{"formula": "AuBaO2", "sg": "No. 12", "xc": "r2SCAN", "E_f [eV/atom]": -1.63}
{"formula": "K3Pm2DyS6", "sg": "C2/m", "xc": "r2SCAN+rVV10", "E_f [eV/atom]": -2.18}
{"formula": "PdLaAs2", "sg": "No. 63", "xc": "r2SCAN", "E_f [eV/atom]": -1.06}
{"formula": "HgK4Br6", "sg": "No. 128", "xc": "r2SCAN+rVV10", "E_f [eV/atom]": -1.60}
{"formula": "Cu2RbCsSe2", "sg": "No. 11", "xc": "r2SCAN+rVV10", "E_f [eV/atom]": -0.81}
{"formula": "Sc4GeBiSe2", "sg": "No. 10", "xc": "r2SCAN", "E_f [eV/atom]": -1.35}
{"formula": "CsSeS2", "sg": "No. 15", "xc": "r2SCAN+rVV10", "E_f [eV/atom]": -0.57}
{"formula": "KTlCo2Cl6", "sg": "C2/c", "xc": "r2SCAN+U+rVV10", "E_f [eV/atom]": -1.27}